First-principles data

formula, case, theory, remark, calculated change in the band gap (undoped host with as many electrons in jellium) [eV], optical effective mass (undoped host with as many electrons in jellium) [m_e], unscreened plasma energy (undoped host with as many electrons in jellium) [eV]
cubic BN (F-43m) with S on 3.12% of the N sites (2.7×10²¹ cm⁻³), "periodic array of neutral dopants, at the undoped r2SCAN lattice, no spin-orbit coupling", TASK on r2SCAN geometries, the same calculation in HSE06 missed its lab check, -0.060, 0.418, 2.96